Calculated properties

gas-phase oxidative-addition pathway from RhCl(PF3)2 + NH3 to RhH(NH2)Cl(PF3)2 by PBE0-D3(BJ)//ωB97X-D3(BJ) (remark: the same calculation in ωB97M-V missed its lab check on transition metals' reaction enthalpies) => enthalpy of reaction at 298 K 16.8 kJ/mol
the gas-phase reaction HfCl4 + SiH(NH2)3 → HfHCl3 + SiCl(NH2)3, second reactant: a molecular model of a hydride on nitride; surface modeled: silicon nitride by CCSD(T)//ωB97X-D3(BJ) (remark: not checked against measurements; the pair has a much lower bound form, so the molecule may stay on the site instead) => enthalpy of reaction at 298 K 86.1 kJ/mol
gas-phase reaction SiI3N(C(CH3)(NCH3))(CH3) → SiI2N(C(CH3)(NCH3))(CH3) + I by RPBE//PBE0-D3(BJ) => reaction enthalpy at 298 K 211.4 kJ/mol
gas-phase ligand exchange Ru(C2H5)Cp(CO)2 + SiH3N(CH3)2 → Ru(N(CH3)2)Cp(CO)2 + SiH3CH2CH3 by PW6B95-D3(BJ)//ωB97X-D3(BJ) (remark: not checked against measurements) => enthalpy of reaction at 298 K 69.3 kJ/mol
gas-phase reaction Co(acac)(C2H4)2 + H2 → CoH(C2H4)2 + Hacac, acac: acetylacetonato by ωB97M-V//PBE0-D3(BJ) (remark: not checked against measurements; a ground state's spin is unsure) => reaction enthalpy at 298 K 142.1 kJ/mol, ΔG (298 K, 1 bar) 121 kJ/mol, ΔG (500 K, 1 bar) 104 kJ/mol, ΔG (700 K, 1 bar) 89 kJ/mol
gas-phase reaction WCl6 + H2O → WCl5(OH) + HCl by ωB97M(2)//PBE0-D3(BJ) (remark: not checked against measurements) => reaction enthalpy at 298 K -12.9 kJ/mol
gas-phase reaction Al(MeCp)Cl2 → AlCl2 + MeCp by r2SCAN+rVV10//PBE0-D3(BJ) (remark: not checked against measurements) => reaction enthalpy at 298 K 315.9 kJ/mol
the gas-phase reaction AlMe2(OiPr) + HF → AlMeF(OiPr) + CH4 by ωB97M(2)//PBE0-D3(BJ) => reaction enthalpy at 298 K -189.3 kJ/mol
gas-phase reaction Ta(NtBu)(NEt2)3 → Ta(NtBu)H(NEt2)2 + EtN=CHMe by ωB97M-V//PBE0-D3(BJ) (remark: not checked against measurements) => reaction enthalpy at 298 K 162.8 kJ/mol, ΔG (298 K, 1 bar) 104 kJ/mol, ΔG (500 K, 1 bar) 61 kJ/mol, ΔG (700 K, 1 bar) 17 kJ/mol
gas-phase reaction MeCpH → cyclo[C(CH2)CHCHCHCH] + H2, MeCpH: 1-methylcyclopentadiene by r2SCAN+rVV10//PBE0-D3(BJ) (remark: not checked against measurements) => reaction enthalpy at 298 K 121.7 kJ/mol
metathesis reaction ReCl5 + Si2H6 → ReHCl4 + SiH3SiH2Cl in the gas phase by CCSD(T)//ωB97X-D3(BJ) (remark: not checked against measurements; strong spin-orbit coupling is left out) => enthalpy of reaction at 298 K -23.4 kJ/mol
gas-phase reaction MoOCl4 + HF → MoOFCl3 + HCl by ωB97M-V//PBE0-D3(BJ) (remark: not checked against measurements) => reaction enthalpy at 298 K -17.0 kJ/mol, ΔG (298 K, 1 bar) -21 kJ/mol, ΔG (500 K, 1 bar) -24 kJ/mol, ΔG (700 K, 1 bar) -26 kJ/mol
gas-phase reaction Ti(NEtMe)4 + SiH4 → TiH(NEtMe)3 + SiH3(NEtMe) by r2SCAN-D4//PBE0-D3(BJ) (remark: not checked against measurements) => reaction enthalpy at 298 K 61.1 kJ/mol
the gas-phase oxidative addition Ir(C2H4)Cp + SiH2Cl2 → IrH(SiHCl2)(C2H4)Cp by PBE0-D3(BJ)//ωB97X-D3(BJ) (remark: the same calculation in ωB97M-V missed its lab check on transition metals' reaction enthalpies) => enthalpy of reaction at 298 K -275.7 kJ/mol
gas-phase reaction SiMe3(NMe2) + H2O → SiMe2(NMe2)(OH) + CH4 by PBE0-D3(BJ) => reaction enthalpy at 298 K -105.7 kJ/mol, ΔS(298 K, 1 bar) for the reaction -9 J/(mol K)
gas-phase reaction BH2(NEt2) → BH + HNEt2 by ωB97M(2)//PBE0-D3(BJ) (remark: not checked against measurements) => reaction enthalpy at 298 K 510.8 kJ/mol
gas-phase reaction AlHCl2 → AlCl + HCl by ωB97M-V//PBE0-D3(BJ) (remark: this method missed its lab check) => reaction enthalpy at 298 K 204.3 kJ/mol
gas-phase abstraction pathway from RhCl(PF3)2 + SiCl3 to Rh(PF3)2 + SiCl4 by ωB97M-V//ωB97X-D3(BJ) (remark: this method missed its lab check on transition metals' reaction enthalpies) => enthalpy of reaction at 298 K -111.5 kJ/mol, ΔG_rxn (100 °C, 1 bar) -107.2 kJ/mol, ΔG_rxn (200 °C, 1 bar) -106.5 kJ/mol, ΔG_rxn (300 °C, 1 bar) -105.9 kJ/mol, ΔG_rxn (400 °C, 1 bar) -105.4 kJ/mol
gas-phase reaction NbH5 + NH3 → NbH4(NH2) + H2 by CCSD(T)//PBE0-D3(BJ) (remark: not checked against measurements) => reaction enthalpy at 298 K -146.2 kJ/mol
gas-phase oxidative addition IrCp(CO) + NH3 → IrH(NH2)Cp(CO) by ωB97M-V//ωB97X-D3(BJ) (remark: this method missed its lab check on transition metals' reaction enthalpies; strong spin-orbit coupling is left out) => enthalpy of reaction at 298 K -130.8 kJ/mol, ΔG_rxn (100 °C, 1 bar) -70.0 kJ/mol, ΔG_rxn (200 °C, 1 bar) -53.7 kJ/mol, ΔG_rxn (300 °C, 1 bar) -37.6 kJ/mol, ΔG_rxn (400 °C, 1 bar) -21.6 kJ/mol
the gas-phase reaction InCp + NH3 → In(NH2) + CpH by ωB97M-V//PBE0-D3(BJ) (remark: not checked against measurements) => reaction enthalpy at 298 K 115.1 kJ/mol, ΔG (298 K, 1 bar) 106 kJ/mol, ΔG (500 K, 1 bar) 100 kJ/mol, ΔG (700 K, 1 bar) 93 kJ/mol
gas-phase reaction InCl2(NEt2) → InHCl2 + EtN=CHMe by r2SCAN-D4//PBE0-D3(BJ) (remark: not checked against measurements) => reaction enthalpy at 298 K 76.6 kJ/mol
metathesis reaction WOCl4 + Al(C2H5)3 → WO(C2H5)Cl3 + Al(C2H5)2Cl in the gas phase by CCSD(T)//ωB97X-D3(BJ) (remark: not checked against measurements) => enthalpy of reaction at 298 K -92.6 kJ/mol
BBr3 + SiCl2 → BBr2SiBrCl2 (insertion, gas phase) by PBE0-D3(BJ)//ωB97X-D3(BJ) => enthalpy of reaction at 298 K -167.6 kJ/mol